DFT results

| Compound | Space group | observed | Functional | Remark | Formation energy [eV per atom] |
|---|---|---|---|---|---|
| potassium alanate | I-4m2, #119 | KAlH4 (Pnma): formation enthalpy -183.7 kJ/mol (single crystal, 298 K) | DFT-PBE | - | -0.1 |
| BaPt2Ni2As6 | C2/c, #15 | - | DFT-PBE | - | -0.5 |
| Cs2AuTlI6 | P4/mmm, #123 | - | DFT-r2SCAN | - | -1.0 |
| B2AlAs3 | P3m1 | - | DFT-PBEsol | - | 0.0 |
| Cu2V4O9 | P-3c1, #165 | - | PBE+U | - | -2.0 |
| ScGaN2 | Fd-3m, #227 | - | DFT-PBEsol | - | -1.1 |
| Sr2PbZrO6 | P4/mmm, #123 | - | SevenNet-0 (machine-learned potential) | - | -2.4 |
| KCuVN2 | P-4m2, #115 | - | DFT-PBE | doubtful: it includes the strain energy of another functional's geometry | -0.2 |